First-principles data

| crystal | space group | case | method | remark | result |
|---|---|---|---|---|---|
| SrCu2Ga intermetallic | R-3m | - | DFT (r2SCAN) | - | a-axis length of the hexagonal cell 4.237 Å; c-axis length of the hexagonal unit cell 15.996 Å |
| hexagonal CdSe | - | cadmium-site tin | hybrid DFT (HSE06) | a charge may not be stable | full width at half maximum of the emission band at 300 K for hole capture at charge +1 0.38 eV |
| low-density amorphous InGaZnO4 (5.24 g/cm³) | - | In atom (bonded to 5 O; 2.79 Å from the defect) at interstitial H (charge -1; as H on metal; nearest metals Zn at 1.8 Å, In at 1.9 Å, In at 2.8 Å, Ga at 2.8 Å and In at 3.1 Å) | DFT (r2SCAN) | not checked against measurements; a learned potential made the glass; usually not the lowest form at this charge; without the cell's charged background, about 0.2 eV higher per unit of positive charge; with the core hole its sign may differ | In 1s binding energy shift without final-state effects, relative to the In average in the defect-free film 0.02 eV; initial-state In 1s core-level binding energy shift relative to the same atom in the defect-free structure 0.04 eV |
| amorphous InGaZnO_x (In/Ga/Zn molar ratio 2/1/1) | - | O atom (bonded to 2 In and 1 Zn; to 3 In and 1 Zn without the defect; 1.92 Å from the defect) at an O vacancy (charge +2; the missing O was bonded to 3 In and 1 Zn; nearest metals In at 2.1 Å, In at 2.4 Å, Zn at 2.5 Å, In at 2.8 Å and Zn at 3.1 Å) | LAK on r2SCAN geometries | such values missed their lab check; a learned potential made the glass; includes a lasting rearrangement of the glass | ¹⁷O quadrupole coupling constant (C_Q) 3.99 MHz |
| CH3CH* → CH3* + CH* on Al/Rh-terminated RhAl(110) | - | - | rev-vdW-DF2 | this method missed its lab check | activation energy from the adsorbed reactant 1.35 eV |
| HfO2, tetragonal, S.G. P42/nmc | - | film constrained in plane to the (101) net of the polar phase, biaxially strained by -2%, in its own energetically favored orientation | r2SCAN+rVV10 | not checked against measurements | shortest cell edge in the pseudocubic setting 4.918 Å; b_pc (a_pc ≤ b_pc ≤ c_pc) 5.074 Å; largest pseudocubic lattice parameter 5.198 Å |
| bare Ru(0001) | - | reaction MoO2Cl2 → MoO2Cl* + Cl* at a full inhibitor layer of (dimethylamino)trimethylsilane (bound by SiMe3(NMe2) → SiC5H14N* + ½ H2; 1.9 per nm²), 1.57 nm² cell, gas at 10 Pa | transition-state theory on rev-vdW-DF2//r2SCAN+rVV10 | not checked against measurements; a lower path may exist; from a constrained structure, not a true saddle; the inhibitors move aside, over an unknown barrier; the rate leaves out the wait in a deeper state, so may be far too fast; the top may be a constrained point on the way into the layer; with estimated vibrations | Arrhenius activation energy for reaction from the adsorbed state (400 °C) 0.41 eV; log10 of the forward rate constant from the adsorbed state (s⁻¹) at 400 °C 10.0; common logarithm of the rate coefficient for the reverse process (per second) at 400 °C -3.4; log10 of the probability of reaction per gas-surface collision at 400 °C -2.8 |
| SiO2 | P3_121 | α-quartz phase, sheared on the (0001) plane in the [-12-10] direction, remaining stresses relaxed to zero | DFT (r2SCAN) | the indices depend on the axes' setting, which may be turned 180° about c from the usual one; past the peak, where the crystal may have given way; past the first instability in r2SCAN | deformation energy (14.9% strain in shear) 41.1 meV atom⁻¹ |
| adsorbed OH on the silicon-terminated (111) surface of CoSi2 already bearing 5.4 SiCl per square nanometer | - | cell cross-section 1.12 nm^2 | rev-vdW-DF2 | this method missed its lab check on clean surfaces | E_form using H2O gas and H2 gas as references -0.76 eV; change in adsorbate binding energy from the clean surface (positive = weakened, negative = strengthened) -0.06 eV |
| undercoordinated Si atom with three C neighbours near the interface of 4H-SiC/SiO2 on the polar faces of the 4H-SiC | - | 0.8 Å into the 4H-SiC from interface 1, the Si face, (0001), of 4H-SiC against SiO2, total charge 0, reaction: Si-H + NH3 → Si-NH2 + H2 | HSE06 + transition-state theory with a kT/h prefactor | one path at one site in one model; the bonds that change differ from those named; more than one step, with one saddle converged; not checked against measurements | log10(k_forward [s⁻¹]), ZPE included, at 125 °C -10.5; log10(k_forward [s⁻¹]), ZPE included, at 400 °C -0.7; log10(k_rev/s⁻¹) with zero-point energy correction at 125 °C -10.8; log10(k_rev/s⁻¹) with zero-point energy correction at 400 °C -0.9 |
| Si | Fd-3m | interstitial W at the 90° Shockley partial, Burgers vector 1/6⟨112⟩, line along ⟨110⟩, glide plane (111), core structure: glide set, with the double-period reconstruction, one defect per 15.4 Å of line | HSE06 on r2SCAN geometries | the same calculation in r2SCAN missed its lab check | defect–dislocation binding energy at E_F = E_V + 0.09 eV, positive for attraction 0.46 eV; defect–dislocation binding energy at E_F = E_V + 0.97 eV, positive for attraction 0.50 eV |
| gas-phase ion-pair formation e⁻ + Al(vinyl)Cl2 → Al(vinyl)Cl⁺ + Cl⁻ + e⁻ | - | - | B2GP-PLYP-D3(BJ)//ωB97X-D3(BJ) | not checked against measurements | 0 K thermochemical limit for the reaction 8.50 eV |
| initially clean Cu(110) after adsorption of 5.6 F atoms per nm² | - | removal of one surface atom as CuF(g), 0.72 nm^2 surface supercell | r2SCAN+rVV10 | not checked against measurements; an upper bound | E_removal (easiest site found, any ligands from the surface) 4.34 eV |
| amorphous InGaZnO_x (In/Ga/Zn molar ratio 2/1/3) | - | Zn atom (neighbours O at 1.88, 1.93 and 1.99 Å; H at 1.61 Å; nearest metal In at 2.94 Å; 1.61 Å from the defect) at interstitial H (charge 0; as H on metal; nearest metals Zn at 1.6 Å, Zn at 1.7 Å, Zn at 1.9 Å, Zn at 3.2 Å and Zn at 3.2 Å) | LAK on r2SCAN geometries | a learned potential made the glass; the structure isn't a minimum in HSE06; this form is never the stable one in HSE06 | s-channel spin population in the atom's projector augmented-wave sphere 0.007 electrons; p contribution to the atom's net spin in its projector augmented-wave (PAW) sphere 0.027 electrons; on-site d spin population (PAW sphere) 0.045 electrons |
| an isolated pair of neutral Cd and Os atoms | - | lowest electronic state found, head-on collision, by centre-of-mass energy | scalar-relativistic Hartree-Fock | not checked against measurements; lacks spin-orbit coupling, which matters here | closest-approach distance at 1 eV 2.440 Å; closest-approach distance at 3 eV 2.145 Å; closest-approach distance at 10 eV 1.847 Å; closest-approach distance at 30 eV 1.561 Å; closest-approach distance at 100 eV 1.241 Å |
| Al(CH3) adsorbed on Mo(110) | - | cell cross-section 1.12 nm^2 | optB88-vdW//rev-vdW-DF2 | not checked against measurements | average formation energy per adsorbate at a coverage of 0.9 nm⁻², relative to bulk Al and gas-phase CH4 and H2 -0.73 eV; average formation energy per adsorbate at a coverage of 3.6 nm⁻², relative to bulk Al and gas-phase CH4 and H2 -0.92 eV; average formation energy per adsorbate at a coverage of 7.1 nm⁻², relative to bulk Al and gas-phase CH4 and H2 -0.95 eV; average formation energy per adsorbate at a coverage of 8.9 nm⁻², relative to bulk Al and gas-phase CH4 and H2 -0.91 eV; average formation energy per adsorbate at a coverage of 9.8 nm⁻², relative to bulk Al and gas-phase CH4 and H2 -0.75 eV; average formation energy per adsorbate at a coverage of 10.7 nm⁻², relative to bulk Al and gas-phase CH4 and H2 -0.64 eV |
| GaAs (gallium arsenide) | - | gallium vacancy defect neighboring a hydrogen interstitial, charge -1, spin 1/2, about Cs symmetry, nucleus: As with 3 Ga at 2.43 to 2.46 Å, with the most spin, mean of 2 alike | PBEsol on HSE06 geometries | probably depends on the cell's size | ⁷⁵As NQCC 29.6 MHz; Voronoi spin population of the atom 0.166 electrons |
| additional aluminum atom in the amorphous Si4O5N2 matrix | - | q = +3, midgap Fermi level, mean over the most stable site in each supercell | PBEsol on r2SCAN geometries | not checked against measurements; a learned potential made the glass | formation energy in the Al-rich limit (bulk Al reference) 4.18 eV; solution energy relative to a free Al atom 0.37 eV |
| Ir single atom on a free-standing 1H-MoS2 monolayer with a single O-for-S substitution in the top S layer | - | - | HSE06+rVV10 on r2SCAN+rVV10 geometries | not checked against measurements | E_a for penetration of the sheet from above, from the landing site 2.04 eV; activation energy for passing through the sheet from below, starting from the landing site 2.61 eV |
| C54 TiSi2(001) under a thin melt-quenched SiO2 layer | - | layer of 38 atoms per nm², mean of 2 samples, 157 Å² surface cell, with a the shortest axis and c the longest | r2SCAN + Boltzmann transport | this method missed its lab check on pure metals; a learned potential made the layer; the bare face reconstructs in this cell | diffusivity of surface scattering, 1 - p (0 if perfectly specular) 0.730; current-direction-averaged slope of film resistivity versus inverse thickness per surface, thick-film limit 11.99 μΩ cm nm; Δρ·d per surface, thick-film limit, I ∥ [100] 13.37 μΩ cm nm; Δρ·d per surface, thick-film limit, I ∥ [010] 10.61 μΩ cm nm |
| non-crystalline Ga-Zn oxide of metal composition Ga:Zn = 2:1 | - | O atom (neighbours Ga at 1.84 Å (which has 4 O), Zn at 1.96 Å (4 O), Zn at 2.05 Å (4 O); 5.2 Å from the defect) at an O vacancy (charge +1; the missing O was bonded to 3 Ga; nearest metals Ga at 1.5 Å, Ga at 2.2 Å, Ga at 2.6 Å, Zn at 3.3 Å and Ga at 3.3 Å) | HSE06 on r2SCAN geometries | a learned potential made the glass; this form is never the stable one in HSE06 | s-channel spin population in the atom's projector augmented-wave sphere 0.008 electrons; p contribution to the atom's net spin in its projector augmented-wave (PAW) sphere 0.052 electrons |
| amorphous InGaZnO_x (In/Ga/Zn molar ratio 1/3/2) | - | Ga atom (bonded to 4 O; 3.27 Å from the defect) at an O vacancy (charge 0; the missing O was bonded to 2 In and 1 Ga; nearest metals In at 1.6 Å, Ga at 1.9 Å, In at 2.0 Å, Ga at 3.2 Å and Ga at 3.2 Å) | DFT (r2SCAN) | such values missed their lab check; a learned potential made the glass | ⁷¹Ga quadrupole coupling constant (C_Q) 20.9 MHz; EFG asymmetry parameter η 0.66 |
| AlN(10-10), with one NH2 on each top Al and one H on each top N | - | 0.93 nm² cell | HSE06//r2SCAN+rVV10 | - | valence band edge of the top half of the slab, referenced to the vacuum level -5.93 eV; E_LUMO − E_vac for the upper half of the slab -1.02 eV |
| gas-phase dissociation HfCpH3⁺ (rearranged) → HfCpH2⁺ + H | - | - | ωB97M-V//ωB97X-D3(BJ) | not checked against measurements | dissociation energy at 0 K 1.72 eV |